Calculated properties

With PBEsol on HSE06 geometries, we obtain for Se_P–Va_In in cubic indium(III) phosphide (F-43m, cubic) (charge -1, spin 1/2, about Cs symmetry, nucleus: In with 4 P at 2.53 to 2.60 Å, 6.39 Å from the atom with the most spin, mean of 2 alike) (remark: the isotropic part lacks core polarization) an isotropic ¹¹⁵In hyperfine coupling a of 29.6 MHz and an axial ¹¹⁵In hyperfine coupling b (A∥ = a + 2b) of 5.22 MHz. With DFT-PBEsol, we obtain for layered hexagonal AlN alloyed with In and Lu (8.33% and 8.33% of the cation sublattice, respectively), flat layers imposed (relaxed lattice parameters and positions (zero stress), one Al40In4Lu4N48 SQS, no configurational averaging) (remark: the same calculation in HSE06 missed its lab check) a theoretical band gap (counting any defect levels) of 2.37 eV. Calculations on an ordered monolayer of the carboxylic acid C12H25NO2 (R-COOH → RCOO* + ½ H2, R = 11-aminoundecyl) on clean rhodium (111) surface with rev-vdW-DF2 (remark: this kind of calculation missed its lab check) yield a packing density with the lowest energy per molecule (out of 4.02, 4.6 and 5.36) of 4.02 molecules/nm². With PBEsol on r2SCAN geometries, we obtain for Ge migration by the interstitial mechanism in Ta2C (P-3m1) (remark: not checked against measurements) a migration barrier (within the (001) plane) of 3.56 eV, a upper bound on the migration barrier (in all three dimensions) of 4.57 eV, a solution energy at the highest saddle (against bulk Ge) of 7.91 eV, an energy of the true interstitial above the lowest form, where it takes a host atom's site of 0.26 eV and a migration barrier as a true interstitial, never resting on a host atom's site of 3.30 eV. With DFT-r2SCAN, we obtain for an O atom (bonded to 1 Ga and 3 Zn; to 1 Ga and 2 Zn without the defect; 3.03 Å from the defect) at an O vacancy with one H 3.9 Å away (charge -1; as H on metal; the missing O was bonded to 3 Ga; the metals nearest to the vacant site are Ga at 1.3 Å, Ga at 1.5 Å, Zn at 1.8 Å, Zn at 3.2 Å and Zn at 3.3 Å) in non-crystalline Ga-Zn oxide of metal composition Ga:Zn = 1:1 (remark: such values missed their lab check; a learned potential made the glass; metals trap two of the electrons) a quadrupole coupling C_Q of ¹⁷O of 4.08 MHz and a field-gradient asymmetry η of 0.63. Calculations on the bond-breaking step that turns adsorbed Hf(NH)F into adsorbed HfNF plus hydrogen adatom on Hf/N-terminated HfN(100) with harmonic transition-state theory on RPBE//rev-vdW-DF2 (remark: the barrier may be too low, as DFT didn't follow the whole path) yield a log10 of the forward rate constant in s⁻¹ (200 °C) of 1.1, a log10 of the forward rate constant in s⁻¹ (300 °C) of 3.1, a log10 of the forward rate constant in s⁻¹ (400 °C) of 4.6 and a log10 of the backward rate constant in s⁻¹ (300 °C, per site at unit coverages) of 4.9. With DFT-r2SCAN, we obtain for the oxygen vacancy near the interface between nitrided SiO2 and the polar faces of 4H-SiC (interface 2: nitrided SiO2/4H-SiC(000-1), C face, depth into amorphous SiO2: 5.4 Å, site coordination: 2 Si) (remark: one site in one model; the carrier is trapped on other atoms nearby; its rebonding leaves an atom further out short of a bond; the same calculation in HSE06 missed its lab check) a transition level above valence band of 4H-SiC (+1/0) of 1.17 eV. Calculations on antipolar orthorhombic (Pbca) ZrO2 co-doped with 6.25 cat.% Y and 3.12 cat.% W (relaxed lattice parameters and positions (zero stress), one Zr29Y2WO64 SQS, no configurational averaging) with DFT (LDA) (remark: not checked against measurements) yield an energy relative to the polar Pca21 phase of -14.2 meV per formula unit. Calculations on F on O's site next to N on O's site in ZrSiO4 (I41/amd) (charge +1, spin 1/2, about Cs symmetry, nucleus: Si with 3 O at 1.62 to 1.63 Å and 1 N at 1.74 Å, 1.74 Å from the atom with the most spin) with r2SCAN on HSE06 geometries yield a net spin on the atom (in its Voronoi cell) of 0.010 electrons. Calculations on a Zn atom (bonded to 4 O; 3.26 Å from the defect) at an O vacancy holding one H (charge +1; as H on metal; the missing O was bonded to 2 In and 2 Zn; nearest metals In at 1.9 Å, Zn at 2.0 Å, Zn at 2.2 Å, In at 3.0 Å and Ga at 3.0 Å) in amorphous In-Ga-Zn-O (In:Ga:Zn = 1:1:4) with DFT-r2SCAN (remark: such values missed their lab check; a learned potential made the glass) yield a quadrupole coupling C_Q of ⁶⁷Zn of 38.8 MHz and a field-gradient asymmetry η of 0.43. With r2SCAN+rVV10, we obtain for the band of the bend of CH bonded to two C and Ir (mixed with the C-C stretch of CH bonded to two C and Ir; the 3rd highest in wavenumber of 6 such; 2 modes per cell) at the reacting site after the step RuCp2 → Ru(C5H5)* + C5H5* on Ir(111) with a (2×2) O adlayer at quarter-monolayer coverage in fcc hollows (cell covering 1.0 square nanometres) (remark: the product may have lower forms) a share of the named motion in the band of 76 %. With r2SCAN+rVV10, we obtain for the etch step F2(g) → F (on a further Ge and a further Si) + F (on the site's neighbour Si), with the surface's Ge-Si parted (the first reaction of F2 near the Ge-Si back bond of (*Ge)(*Si)(*SiF)GeF) on F-covered Si0.5Ge0.5(100) surface (2×1, 1 F on each dimer atom) (at a site with one Ge that starts bonded to F at 1.75, Si at 2.40, Si at 2.47 and Ge at 2.44 Å, 1.22 nm² cell) (remark: not checked against measurements; one random arrangement of the alloy) an adsorption energy before reaction (negative if bound) of -0.23 eV and a reaction energy (from the separated reactants to the product) of -6.71 eV. Calculations on an O atom (bonded to 1 In and 2 Ga; 3.38 Å from the defect) at interstitial H (charge -1; as a hydroxyl; nearest metals Ga at 2.3 Å, In at 2.7 Å, In at 2.8 Å, In at 3.1 Å and Ga at 3.2 Å) in amorphous In-Ga-Zn-O (In:Ga:Zn = 2:3:1) with DFT-r2SCAN (remark: such values missed their lab check; a learned potential made the glass; it may ionize in a larger cell; metals trap two of the electrons, and in HSE06 such forms are almost never as stable as charge +1) yield a quadrupole coupling C_Q of ¹⁷O of 3.98 MHz and a field-gradient asymmetry η of 0.82. With DFT-HSE06, we obtain for In on Hf's site next to Si on Hf's site in monoclinic HfO2 (P21/c) (charge 0, spin 1/2, about C1 symmetry, nucleus: Hf with 7 O at 2.05 to 2.23 Å, 3.1 Å from the atom with the most spin) (remark: a lower, rearranged state exists; the isotropic part lacks core polarization) an isotropic ¹⁷⁷Hf hyperfine coupling a of -8.89 MHz and an axial ¹⁷⁷Hf hyperfine coupling b (A∥ = a + 2b) of -0.43 MHz. Calculations on a polar orthorhombic ZrO2(001) thin film (space group Pca2_1) with silicon-terminated NiSi2(001) top and bottom electrodes shorted together (thickness = 8 cation planes, misfit strain applied to the fluorite-type NiSi2 electrodes, abrupt interfaces and a single domain assumed, polarization w.r.t. nonpolar cubic fluorite) with PBEsol with a finer k-mesh on r2SCAN+rVV10 geometries (remark: the same calculation in r2SCAN+rVV10 missed its lab check; the electrode is strained by up to 5.8%; an electrode reconstructed; includes any change in the interface's bonding) yield a change in the electron barrier on polarization switching (pointing away from the electrode minus toward it) of 0.02 eV. With DD-PBE0 on HSE06 geometries, we obtain for N_O–N_O in rutile germania (P4_2/mnm, tetragonal) (charge -1, spin 1/2, about C1 symmetry, nucleus: Ge with 5 O at 1.87 to 1.93 Å and 1 N at 1.90 Å, 1.9 Å from the atom with the most spin) (remark: the isotropic part lacks core polarization) an isotropic ⁷³Ge hyperfine coupling a of 18.9 MHz and an axial ⁷³Ge hyperfine coupling b (A∥ = a + 2b) of 0.47 MHz. With PBEsol ΔSCF on HSE06 geometries, we obtain for a Ga atom (bonded to 4 O at 1.83 to 1.90 Å; 2.4 Å from the defect's centre; 6.0 Å into the amorphous InGaZnO4 from the other interface) at an O vacancy with added H (charge +3; 6.3 Å into the amorphous InGaZnO4 from the interface) in a stack of all-amorphous SiO2-on-InGaZnO4 stack (remark: atoms' shifts narrowly missed their lab check; one small model of the interface; includes a wider rearrangement of the stack; an unsure alignment; atoms move off their sites; the passivant doesn't stay bonded at the defect) a core-level Ga 2p binding-energy shift (relative to the same atom without the defect) of 0.83 eV, an initial-state part of the Ga 2p shift (relative to the same atom without the defect) of 0.80 eV and a final-state (screening) part of the Ga 2p shift (relative to the same atom without the defect) of 0.03 eV. Calculations on the band of the Si-O stretch of O bonded to Mo and Si (mixed with the Mo-O stretch of O bonded to Mo and Si; one mode per cell) at the reacting site after the step O-MoCl4* + NH3 → O-MoCl3(NH2)* + HCl (earlier: MoCl5 binds at O-H and loses Cl as HCl) on α-cristobalite SiO2(101) with 4.9 single silanols per nm² (1.6 nm² cell) with r2SCAN+rVV10 (remark: the product may have lower forms) yield a mean length of the stretching bonds of 1.662 Å, a Cartesian force constant between the bond's two atoms (along the bond) of 16.5 eV/Å² and a share of the named motion in the band of 52 %. With HSE06 on r2SCAN geometries, we obtain for bulk InSb (F-43m) in which 3.12% of the indium sites are occupied by tin (impurity density 4.5×10²⁰ cm⁻³) (periodic dopant array, charge state q = 0, cell fixed to the undoped r2SCAN+rVV10 lattice, no SOC) (remark: this method missed its lab check) a theoretical change in the band gap on doping (between the host-like band edges) of -0.083 eV. With RPBE-D3//r2SCAN+rVV10, we obtain for Si2Cl6 adsorbed on bare GaN(10-10) (coverage 1.01 per nm², reacted: split into Si2Cl4 (on Ga and N) and 2 × Cl (on Ga), 2 Si-Cl bonds opened) (remark: not checked against measurements; other products may be lower) a reactive adsorption energy from the gas (negative if exothermic) of -4.52 eV. Calculations on molybdenum diffusing by the vacancy mechanism in tungsten (Pm-3n, cubic) (substitutional on the W site, paired with V_W) with PBEsol on r2SCAN geometries (remark: the same calculation in r2SCAN missed its lab check on differences between solutes) yield an activation energy of diffusion with equilibrium vacancies of 6.49 eV and an activation energy of diffusion at a fixed vacancy concentration of 2.74 eV. With ωB97X-D3(BJ), we obtain for the transition state of the gas-phase protolysis Ir(acac)(cod) + (CH3)2NNH2 → Ir(CH3N(CH3)NH)(cod) + Hacac (singlet path; Hacac: acetylacetone (enol), acac: acetylacetonate, cod: 1,5-cyclooctadiene) a magnitude of the imaginary frequency of 141 cm-1 and a total Hirshfeld charge on the first reactant's atoms of 0.06 e. Calculations on the first intermediate in the aqueous cleavage of the Si-Si bond of Si(OH)3-SiH2SiH3 (a cluster model of silicon) by HF (3 further explicit waters, etchant at 1 mol/L, associative path; at this point: adduct) with ωB97M-V/SMD//B3LYP-D4 yield a Si-Si Wiberg bond order (bond to the leaving group) of 0.86, an intrinsic atomic orbital charge on the central Si of 1.57 e, an intrinsic atomic orbital charge on the leaving Si of 0.09 e and a Si-F Wiberg bond order (new bond) of 0.46. Calculations on C_N–P_Si in disilicon dinitride oxide (Cmc2_1, orthorhombic) (charge +1, spin 1/2, about C1 symmetry, nucleus: P with 1 O at 1.56 Å, 2 N at 1.63 to 1.65 Å and 1 C at 1.73 Å, part of the defect, 1.73 Å from the atom with the most spin) with DFT-HSE06 yield a net spin on the atom (in its Voronoi cell) of 0.018 electrons, a net s spin on the atom (in its PAW sphere) of -0.004 electrons, a net p spin on the atom (in its PAW sphere) of -0.008 electrons and a net d spin on the atom (in its PAW sphere) of 0.014 electrons.